Simulation summary

Formula, Space group, Method, Spectral reflectance R(λ) at 450 nm [%], Spectral reflectance R(λ) at 550 nm [%], Spectral reflectance R(λ) at 633 nm [%], Spectral reflectance R(λ) at 650 nm [%]
ZrTaMn2, P4/mmm, r²SCAN, 56, 56, 54, 53
rhombohedral Y3Cu7Zn2, "R-3m, #166", r²SCAN, 53, 63, 70, 71
tetragonal Sr4Sb2N, "I4/mmm, #139", r2SCAN+rVV10, 27, 20, 16, 15
In, Cmcm, r²SCAN, 90, 90, 89, 89
tetragonal MgHfPt6, "P4/mmm, #123", r²SCAN, 65, 57, 54, 54
rhombohedral Ta2V3Ge, "R-3m, #166", r²SCAN, 54, 60, 57, 56
tetragonal TaNb4Si3, "I4/mcm, #140", r²SCAN, 50, 53, 55, 57
tetragonal Ni5Zn2GaB2, "P4/mbm, #127", r²SCAN, 43, 55, 57, 57
tetragonal NbPt9Ga2, "P4/mmm, #123", r²SCAN, 62, 62, 59, 59
tetragonal Pd2CuAl, "I4/mmm, #139", r²SCAN, 53, 57, 61, 62
LiRhIn2, Fm-3m, r²SCAN, 46, 41, 41, 41
CaYPd6, P4/mmm, r²SCAN, 50, 49, 42, 44
tetragonal ScTaFe2, "P4/mmm, #123", r²SCAN, 55, 52, 52, 52
rhombohedral Y8ZnTe4S3, "R-3m, #166", r2SCAN+rVV10, 25, 32, 37, 39
orthorhombic Ba2PtCuAl4, "Amm2, #38", r²SCAN, 43, 44, 49, 51
orthorhombic BaSrCu2Sn4, "Amm2, #38", r²SCAN, 44, 49, 49, 49